Simulation summary

We ran r2SCAN on HSE06 geometries on a defect pair of F replacing O and Zr replacing Hf (F_O–Zr_Hf) in monoclinic hafnium oxide (P2₁/c) (charge 0, spin 1/2, on the O site with 3 Hf at a mean 2.08 Å, about C1 symmetry, nucleus: Hf with 7 O at 2.04 to 2.25 Å, 5.79 Å from the atom with the most spin) and found that its net spin on the atom (in its Voronoi cell) is 0.004 electrons.
We ran PBEsol on HSE06 geometries on a defect pair of a Si antisite on the N site and a Si antisite on the N site (Si_N–Si_N) in β-silicon nitride (charge +1, spin 1/2, on the N site with 3 Si at a mean 1.73 Å and the N site with 3 Si at a mean 1.73 Å, about C3 symmetry, nucleus: Si with 4 Si at 2.20 to 2.43 Å, part of the defect, 2.43 Å from the atom with the most spin) (remark: this charge is never the stable one) and found that its net spin on the atom (in its Voronoi cell) is 0.263 electrons.
When Te on As's site next to a vacancy of Ga in zinc-blende GaAs (F-43m) (charge 0, spin 1, about C3v symmetry, nucleus: Ga with 4 As at 2.44 to 2.47 Å, 2.44 Å from the atom with the most spin, mean of 3 alike) is calculated with r2SCAN on HSE06 geometries (remark: the ground state is unsure; probably depends on the cell's size), the net spin on the atom (in its Voronoi cell) is 0.006 electrons.
When a defect pair of Ti replacing Hf and an O vacancy defect (Ti_Hf–Vac_O) in zircon-type hafnium silicate (charge -1, spin 1/2, about Cs symmetry, nucleus: Si with 3 O at 1.68 to 1.69 Å, 3.37 Å from the atom with the most spin) is calculated with r2SCAN on HSE06 geometries, the net spin on the atom (in its Voronoi cell) is -0.015 electrons.